First-principles data

[r²SCAN] Sr2Ca2Mg2AsP3 in Cm, #8: hole effective mass mh* harmonically averaged over directions = 0.446 mₑ, highest Γ-point phonon frequency of the simulation cell = 343.8 cm⁻¹, ΔE_mix vs. Cmc21 SrCaMgP2 and Cmc21 SrCaMgAs2 = 2.001 meV atom⁻¹
[HSE] full-Heusler MnFe2Si, +1.5% uniaxial strain along [001] (remark: doubtful): strain-induced change in total energy = -23.23 meV atom⁻¹, longitudinal stress in uniaxial tension (+) or compression (−) = -12.67 GPa
[DD-RSH-CAM] CaPb2SnTe4 in P2/m: calculated band-gap energy = 0.72 eV
[PBEsol+D3(BJ)] barium tin nitride (BaSnN2) in I-42d, #122: electron effective mass m* = 0.29 mₑ
[r²SCAN] magnesium manganese oxide (Mg2Mn3O8) in P63mc, #186 (remark: doubtful: the cells may differ in a second way, such as a distortion that only some of them made, so their differences needn't come from the stated change): calculated band-gap energy = 1.79 eV
[r²SCAN] Cs3SbF6 in R3, #146: highest Γ-point phonon frequency of the simulation cell = 469.9 cm⁻¹
[r2SCAN+D3(BJ)] niobium sulfide (Nb2S) in P4/nmm, #129, +2% uniaxial strain along [110]: DOS within ~0.2 eV of EF = 0.626 states/eV per atom, strain-induced change in total energy = 5.997 meV atom⁻¹, longitudinal stress in uniaxial tension (+) or compression (−) = 5.468 GPa
[r2SCAN+D3(BJ)] HfAs2O6F2 in P-3m1, #164, on the lattice of HfP2O6F2 (remark: doubtful: two programs disagree under rVV10; without LO-TO splitting): highest-frequency Γ mode without LO–TO splitting = 1099 cm⁻¹
[HSE] copper silicide (Cu3Si) in I4/mmm, #139: DOS within ~0.2 eV of EF = 0.185 states/eV per atom, Fermi-surface average of vF = 11.14 10⁵ m/s
[GGA-PBEsol] CaLaPdZn2 in Imm2, +2.4% biaxial strain in the (100) plane (remark: without LO-TO splitting): highest-frequency Γ mode without LO–TO splitting = 209 cm⁻¹
[LDA] Al2SiTe in I-42d, #122: formation energy per atom = -0.11 eV per atom
[DD-r2SCANH] GaAl2BP4 in Pm, #6: calculated band-gap energy = 1.85 eV
[PET-OMat-S (machine-learned potential)] intermetallic ScAgNiSn in F-43m, #216: V/N = 17.5 Å3/atom
[r²SCAN] aluminum tin selenide (Al2SnSe) in I-42d, #122: lowest zone-center optical phonon frequency (negative if imaginary) = 71.40 cm⁻¹, mean κ_lat (T = 300 K) = 12.32 W/(m K), lattice thermal conductivity perpendicular to the c axis at 300 K = 12.75 W/(m K), c-axis κ_lat at 300 K = 11.47 W/(m K), isotropic average of the lattice thermal conductivity tensor at 300 K in the absence of isotopic disorder = 12.84 W/(m K)
[HSE] bismuth molybdenum nitride (BiMoN3) in Cmcm, #63, -1% biaxial strain in the (001) plane (remark: without LO-TO splitting): highest-frequency Γ mode without LO–TO splitting = 933 cm⁻¹
[PET-OMAD-S+D3(BJ) (machine-learned potential)] calcium nitride (Ca3N2) in P63/mmc, #194: V/N = 17.9 Å3/atom